[r2SCAN with semicore states] amorphous In-Ga-Zn oxide (In:Ga:Zn = 1:4:1), Ga atom (bonded to 4 O at 1.83 to 1.86 Å), defect-free, quenched sample 4 (remark: such values missed their lab check; a learned potential made the glass): quadrupole coupling C_Q of ⁷¹Ga = -9.3 MHz
[LAK on r2SCAN geometries] a-In-Ga-O (cation ratio In:Ga = 1:5), Ga atom (bonded to 4 O; 2.89 Å from the defect) at interstitial H (charge -1; as a hydroxyl; nearest metals Ga at 2.4 Å, In at 2.6 Å, Ga at 2.7 Å, Ga at 2.9 Å and Ga at 2.9 Å) (remark: such values missed their lab check; a learned potential made the glass; metals trap two of the electrons, and in HSE06 such forms are almost never as stable as charge +1): quadrupole coupling C_Q of ⁷¹Ga = 29.9 MHz
[DFT-r2SCAN] a-In-Ga-O (cation ratio In:Ga = 1:2), Ga atom (bonded to 4 O; 2.90 Å from the defect) at an O vacancy holding two H (charge 0; as two H on metals; the missing O was bonded to 3 Ga; nearest metals Ga at 1.9 Å, Ga at 2.3 Å, Ga at 2.4 Å, Ga at 2.9 Å and Ga at 3.0 Å) (remark: such values missed their lab check; a learned potential made the glass): quadrupole coupling C_Q of ⁷¹Ga = 20.6 MHz, field-gradient asymmetry η = 0.89
[LAK on r2SCAN geometries] amorphous Ga2O3, Ga atom (bonded to 4 O; to 5 O without the defect; 2.38 Å from the defect) at an O vacancy (charge +2; the missing O was bonded to 3 Ga; nearest metals Ga at 1.9 Å, Ga at 2.4 Å, Ga at 2.7 Å, Ga at 3.0 Å and Ga at 3.2 Å) (remark: such values missed their lab check; a learned potential made the glass): quadrupole coupling C_Q of ⁷¹Ga = -13.8 MHz